First-principles data

| formula | symmetry | system | theory | remark | result |
|---|---|---|---|---|---|
| SiO2/4H-SiC (polar faces, model 4) | - | C atom (bonded to 1 F at 1.39 Å and 3 C at 1.63 Å; bonded to the added F; 0.9 Å into the 4H-SiC from the interface at the Si face (0001) of 4H-SiC) at a C dangling bond (backed by three C, a C on a Si site of the top layer) with added F (charge 0; 0.2 Å into the 4H-SiC from the interface at the Si face (0001) of 4H-SiC) in a stack | r2SCAN ΔSCF on HSE06 geometries | atoms' shifts narrowly missed their lab check; one small model of the interface | C 1s binding energy shift with respect to the average in the interior of defect-free 4H-SiC 4.88 eV |
| O2(ads) on clean Ta(110) | - | coverage 0.81 per nm², reacted: split into 2 × O (on Ta), 1 O-O bond opened | rev-vdW-DF2 | - | shortest adsorbate–surface O–Ta distance 2.03 Å |
| diamond cubic Si | - | Zn substitutional, neutral defect with 2 unpaired electrons, concentration 1 × 10²⁰ cm⁻³ | r2SCAN + T-matrix and Boltzmann transport | this method missed its lab check; leaves out scattering by the defect's spin or reorientation; rough, as its electronic state depends on the k-points; sensitive to a small gap between the defect's levels | drop in κ_lat at T = 300 K 57 %; defect contribution to the thermal resistivity at 300 K 8.2 m K/kW |
| amorphous In-Zn oxide (In:Zn = 1:5) | - | O atom (bonded to 1 In and 3 Zn; 2.98 Å from the defect) at an O vacancy holding two H (charge 0; as two H on metals; the missing O was bonded to 3 In; nearest metals In at 2.0 Å, In at 2.3 Å, In at 2.8 Å, Zn at 3.5 Å and Zn at 3.6 Å) | LAK on r2SCAN geometries | such values missed their lab check; a learned potential made the glass; the sign means little, as η is near 1 | ¹⁷O NMR quadrupolar coupling parameter C_Q -1.68 MHz |
| CHCHCHCHCCHC + O → CHCCHCHCCHC + OH reaction with all species adsorbed on Ru(10-11) | - | - | optB88-vdW//rev-vdW-DF2 | not checked against measurements | ΔEr (each adsorbed species calculated separately) 0.28 eV |
| HCN* dissociation to CN* and H* on the Mo/N termination of β-Mo2N(001) | - | - | optB88-vdW//rev-vdW-DF2 | not checked against measurements | ΔEr (each adsorbed species calculated separately) -0.14 eV |
| monoclinic (P21/c) Hf0.5Zr0.5O2 with uncompensated vacancies on 1.56% of the O sites | - | stress-free, one quasi-random Hf16Zr16O63 cell | r2SCAN+rVV10 | - | Born effective charge Z* of Hf (average) 5.23 e; Born effective charge Z* of Zr (average) 5.13 e; Born effective charge Z* of O (average) -2.63 e |
| low-density a-InGaZnO4 model with ρ = 5.24 g·cm⁻³ | - | Zn atom (neighbours O at 1.95, 1.99 and 2.03 Å; H at 1.65 Å; nearest metal Ga at 2.74 Å; 1.65 Å from the defect) at an O vacancy holding one H (charge -1; as H on metal; the missing O was bonded to 2 Ga and 1 Zn; nearest metals Ga at 1.4 Å, Ga at 1.4 Å, Zn at 1.9 Å, Ga at 3.8 Å and In at 3.8 Å) | HSE06 ΔSCF on r2SCAN geometries | not checked against measurements; a learned potential made the glass; metals trap two of the electrons, and in HSE06 such forms are almost never as stable as charge +1; without the cell's charged background, about 0.2 eV higher per unit of positive charge | Zn 2p core-level binding energy shift relative to the Zn average in the defect-free film -0.04 eV |
| α-cristobalite SiO2(101) with 4.9 single silanols per nm² | - | N atom (in C8H20MoN3; bonded to C and Mo; accepting an H bond from O; one of 2 alike) of the adsorbed product of the step O-Mo(NtBu)2(NMe2)* + NH3 → O-Mo(NtBu)2(NH2)* + HNMe2 (earlier: Mo(NtBu)2(NMe2)2 binds at O-H and loses NMe2 as HNMe2), coverage 0.61 per nm² | HSE06 ΔSCF on r2SCAN+rVV10 geometries | not checked against measurements; the product may have lower forms | core-level N 1s binding-energy shift (relative to N bonded to C and Mo in gaseous Mo(NtBu)2(NMe2)2) 0.90 eV |
| amorphous indium-gallium oxide (1:1 In:Ga) | - | In atom (bonded to 6 O; 3.47 Å from the defect) at interstitial H (charge -1; as H on metal; nearest metals In at 1.8 Å, Ga at 2.3 Å, Ga at 2.9 Å, In at 3.0 Å and Ga at 3.2 Å) | r²SCAN | not checked against measurements; a learned potential made the glass; usually not the lowest form at this charge; without the cell's charged background, about 0.2 eV higher per unit of positive charge; with the core hole its sign may differ | initial-state In 1s core-level binding energy shift relative to the In average in the defect-free film -0.58 eV; change in the atom's initial-state In 1s binding energy on introducing the defect -0.08 eV |
| second intermediate (IM2) in Si-N bond cleavage by HF(aq) in silicon nitride modeled as the cluster Si(NHSiH3)2(OH)-NHSiH3 | - | 3 further explicit waters, etchant at 1 mol/L, associative path; at this point: adduct | B3LYP-D4/C-PCM | - | interatomic distance r(Si-N) for the bond to the departing group 1.998 Å; Si–F bond distance (new bond) 1.728 Å; new bond–leaving group bond angle 177 deg |
| fluorine-modified In2O3(111) (bixbyite, bare starting surface, 3.4 substitutions/nm², each replacing one O with 2 F) | - | reaction O(surface) + 2 HF(g) → 2 F(surface) + H2O(g), surface unit cell of 1.78 nm² | r2SCAN+rVV10 | not checked against measurements; a rebuilt layer, which a real surface needn't reach | ΔEr averaged over coverage from 0 to this value -1.89 eV; mean energy change of the reaction on going from 1.7 nm⁻² to this coverage -1.51 eV |
| porous OSG (SiCOH) with CH3/Si = 2/3 (Si27C18O45H54 cell) | - | one Ne atom, at the bottleneck of one simulation cell, centered 2.89 Å from the nearest atom of the unperturbed glass, shortest guest–host contact Ne···O 2.94 Å | r2SCAN+rVV10 | not checked against measurements; the glass is a bond-switching model; a lower path may be missing | permeation barrier (highest point on the lowest-barrier path through the glass, relative to the free gas) -0.08 eV; diffusion activation energy ED (maximum along the most favourable pathway through the glass, measured from the most stable site) 0.03 eV; zero-point energy correction to the permeation barrier 0.01 eV |
| the gas-phase dissociation InHI⁻ → InH⁻ + I | - | - | ωB97M-V//ωB97X-D3(BJ) | not checked against measurements | dissociation energy (T = 0 K) 3.61 eV |
| alpha-Al2O3 | R-3c | defect pair of H at an interstitial site and C at the Al position, charge 0, C3 symmetry, local vibrational mode: the highest of 4, mainly a stretch of C-H | r²SCAN | - | anharmonic fundamental frequency in the independent-mode approximation 3582 1/cm; first overtone ν02 (anharmonic) 7078 1/cm; anharmonic v = 0 → 1 transition wavenumber on deuteration (H → D) 2644 1/cm; anharmonic H/D frequency ratio 1.355; relative anharmonic correction to the harmonic frequency -2.4 % |
| the aqueous cleavage of the Si-Si bond of SiH2(OH)-SiH2PH2 (a cluster model of phosphorus-doped silicon) by OH⁻ | - | 3 further explicit waters, etchant at 1 mol/L, associative path | LC-ωPBE-D3(BJ)/SMD//B3LYP-D4 | this method missed its lab check | activation free energy at 25 °C (largest rise from the reactants or any earlier minimum) 55.7 kJ mol⁻¹; log10 of the per-bond transition state theory rate in s⁻¹ at 25 °C in 1 M etchant 3.0 |
| dissociation of adsorbed SiCl3OCH3 into SiCl2OCH3* and Cl* on Si-terminated NbSi2(10-12) | - | - | harmonic transition-state theory on optB88-vdW//rev-vdW-DF2 | the same calculation in rev-vdW-DF2 missed its lab check on barriers; DFT didn't follow the whole path | log10 of the forward rate constant in s⁻¹ at 200 °C 5.7; log10 of the forward rate constant in s⁻¹ at 300 °C 6.6; log10 of the forward rate constant in s⁻¹ at 400 °C 7.3; 300 °C reverse rate constant per site at unit coverages, log10(k/s⁻¹) -4.0; reactive sticking coefficient at 300 °C (log10) -5.2 |
| β-ZrF4 (100) surface | - | reaction Zr* + 4 F* + 4 Hacac(g) → Zr vacancy + Zr(acac)4(g) + 4 HF(g) at a top Zr atom (originally bonded to 6 F), surface unit cell of 1.54 nm² | RPBE//r2SCAN+rVV10 | r2SCAN+rVV10 missed its lab check on which materials etch | total reaction energy per atom removed 2.63 eV |
| Fe interstitial inside the layer of free-standing monolayer 2H-WS2 | - | - | HSE | the same atoms are lower as another defect; one charge is never the lowest in HSE06 (negative U); such values missed their lab check | donor level (+1/0) above Ev 1.42 eV; donor level (+1/0) below Ec 0.95 eV; vacuum-referenced (+1/0) charge transition level -4.70 eV; acceptor level (0/-1) above Ev 1.40 eV; acceptor level (0/-1) below Ec 0.96 eV; vacuum-referenced (0/-1) charge transition level -4.72 eV |
| the reaction SiH3SiHSiH3* → SiH3SiH* + SiH3* on Si-terminated CoSi2(111) | - | - | rev-vdW-DF2 | this method missed its lab check; a bond is so stretched that an adsorbate may be little more than its pieces; the saddle has no imaginary mode on a rigid slab | intrinsic activation energy of the surface step, from the adsorbed reactant 0.14 eV |
| oxygen vacancy near the Al2O3/Al0.25Ga0.75N(0001) interface | - | interface 1 between Al0.25Ga0.75N (Ga face, (0001)) and amorphous Al2O3, 0.8 Å into the Al2O3 | HSE | one site in one model; a metastable level; a nearby site is lower; a lower state of another sort isn't counted; a lower structure may be missing; this method missed its lab check | Fermi level position above the Al0.25Ga0.75N VBM where the stable charge state changes between +2 and +1 2.42 eV |
| sphalerite-structure Ga0.75Sc0.25N:B (12.5 at.% of cations) | - | 0 GPa, Ga30Sc12B6N48 quasirandom supercell, single configuration | r2SCAN+rVV10 | - | crystal volume per cation-sublattice site 22.77 Å³ |
| monoclinic ZrO2 | P2_1/c | Co at the Zr position, total spin moment of 4 μB in the +1 charge state and 5 μB in the 0 charge state | HSE | the same atoms are lower as another defect; the spin is unsure | mass-weighted structural difference ΔQ = (Σ mi ΔR_i²)^½ between charge states +1 and 0 2.07 amu^½ Å; maximum atomic displacement between charge states +1 and 0 0.20 Å |
| hexagonal Ni3SrGe2 | P6_3/mmc | - | r2SCAN + Boltzmann transport | this method missed its lab check | phonon-limited electrical resistivity along a at 673 K 20.9 μΩ cm; phonon-limited electrical resistivity along c at 673 K 467 μΩ cm; directionally averaged electron-phonon resistivity at 673 K 30.7 μΩ cm |
| Ag self-diffusion along the Σ9 (221)[1-10] symmetric tilt grain boundary in fcc Ag | - | - | RPBE | the same calculation in r2SCAN missed its lab check; may depend on the cell's width | energy barrier for migration of silver self-interstitials parallel to [11-4] 0.33 eV |
| gas-phase ligand exchange SiH3N(CH3)2 + Al(N(CH3)2)3 → SiH2(N(CH3)2)2 + AlH(N(CH3)2)2 | - | - | PBE0-D3(BJ)//ωB97X-D3(BJ) | not checked against measurements; the saddle lies below the separated products; a lower saddle may exist | enthalpy of activation at 298 K (singlet pathway, from separated reactants) -13.2 kJ mol⁻¹ |
| pair of neutral He and O atoms in vacuum | - | lowest electronic state obtained, classical binary collision, repulsive part of the potential only, energy in the centre-of-mass frame | scalar-relativistic Hartree-Fock | not checked against measurements | momentum-transport cross section for collisions at 100 eV 0.553 Å²; momentum-transport cross section for collisions at 300 eV 0.259 Å²; momentum-transport cross section for collisions at 1000 eV 0.0835 Å²; momentum-transport cross section for collisions at 3000 eV 0.0214 Å² |
| L12 Ir3Hf | - | crystal structure from r2SCAN | PBEsol + Boltzmann transport with a constant mean free path | the same calculation in r2SCAN missed its lab check | nH(295 K) from the magnitude of the mean Hall coefficient 3.71 ×10²² cm⁻³; 295 K Hall mobility per nm of MFP 2.12 cm² V⁻¹ s⁻¹ |
| bilayer-stepped 4H-SiC(0001), otherwise H-saturated | - | reaction SiHCl(g) → SiHCl* (addition to dangling bonds; the Si atom bridges the two sites) at two neighbouring atoms of a step's edge (bare C and bare C), surface cell area 2.62 nm² | RPBE//r2SCAN+rVV10 | not checked against measurements | E_rxn (product vs. separated reactants) -2.82 eV |
| monoclinic As2Se3 | P21/c | C on Se's site, on the 4e site with 2 As neighbours at a mean 2.41 Å | r2SCAN+rVV10 with HSE06 band edges | a further charge may be stable; a lower state may be missing | highest stable charge q 0.00 e; lowest stable defect charge state -2 e |
| In on As's site near the interface of Al2O3 on In-terminated InAs(001) | - | 5.1 Å into the InAs from interface 1, the upper cation-terminated (001) face of InAs against Al2O3, at a site bonded to 4 In, Fermi level at the VBM of InAs, against tetragonal In and grey As | r²SCAN | one site in one model; not checked against measurements | E^f (q = -1) 2.56 eV; E^f (q = -2) 3.27 eV |
| Ni atom inserted into amorphous SiO2 | - | q = 0, ensemble mean over amorphous models, lowest-energy site in each | r²SCAN | a learned potential made the glass | net Bader charge of Ni 0.31 e; total spin moment of the cell 0.5 μB |